Calculated properties

compound & symmetry & method & spectral width of the indefinite-permittivity range [eV] & average interband contribution to Im(ε) in the 800–2500 nm range \\
\hline
Pd$_3$In$_2$Bi$_2$ & R$\bar{3}$m, rhombohedral & r²SCAN+rVV10 & 0.00 & 39 \\
Y$_2$PtCu$_3$ & Pmm2, orthorhombic & r2SCAN meta-GGA & 0.00 & 39 \\
HfZrAs & P$\bar{6}$2m, hexagonal & r2SCAN meta-GGA & 0.00 & 34 \\
YAu$_4$In & Cmmm, orthorhombic & r2SCAN meta-GGA & 0.00 & 40 \\
YMgZn17 & R3m & r2SCAN meta-GGA & 0.00 & 76 \\
PdZn$_3$ & Pmmn, orthorhombic & r2SCAN meta-GGA & 0.00 & 25 \\
Ca$_3$Cu$_7$Ge$_4$ & Imm2, orthorhombic & r2SCAN meta-GGA & 0.00 & 29 \\
Mg2Ni2Ga & Immm & r2SCAN meta-GGA & 0.00 & 17 \\
Mg$_2$CuZn$_3$ & P6$_3$/mmc, hexagonal & r2SCAN meta-GGA & 0.00 & 48 \\
CaPdPt & Imma & r2SCAN meta-GGA & 0.00 & 34 \\
Ag5Al3 & Fmm2 & r2SCAN meta-GGA & 0.00 & 40 \\
SrCuAu2 & R-3m & r2SCAN meta-GGA & 0.00 & 33 \\
Sc$_2$MgAu & P4/mmm, tetragonal & r2SCAN meta-GGA & 0.00 & 25 \\
Sc5Al2Sn & I4/mcm & r2SCAN meta-GGA & 0.00 & 38 \\
Bi$_5$Se$_5$S$_2$ & C2/m, monoclinic & r²SCAN+rVV10 & 0.16 & 7.9 \\
ScPd$_{15}$Cu$_4$ & P4/mmm, tetragonal & r2SCAN meta-GGA & 0.00 & 46 \\